formula & space group & theory & remark & formation energy [eV per atom] \\
\hline
Li$_{2}$KSb & R3m & PBEsol+D3(BJ)+SOC & doubtful: it includes the strain energy of another functional's geometry & -0.5 \\
SnBa$_{3}$O & Imma & DFT-HSE06 & - & -1.5 \\